compound; system; theory; remark; result
Pt (111), bare; inhibitor layer of aniline (bound by aniline → aniline*), in-plane cell area 1.67 nm², areal density of 0.6 molecules/nm²; r2SCAN+rVV10; -; "⟨d(C–Pt)⟩ for bonds to the surface 2.20 Å; mean q_B of the largest adsorbed fragment of each molecule 0.34 e; supercell dipole moment change from the uninhibited surface, positive when the positive end points to the vacuum 0.99 e Å"
amorphous In-Ga-O with In:Ga = 1:1; In atom (bonded to 6 O at 2.11 to 2.28 Å), non-defective cell, melt-quench realization 1; DFT (r2SCAN); "such values missed their lab check, which had only other elements; a learned potential made the glass"; "¹¹⁵In NMR quadrupolar coupling parameter C_Q 156 MHz; asymmetry parameter η of the electric field gradient tensor 0.81"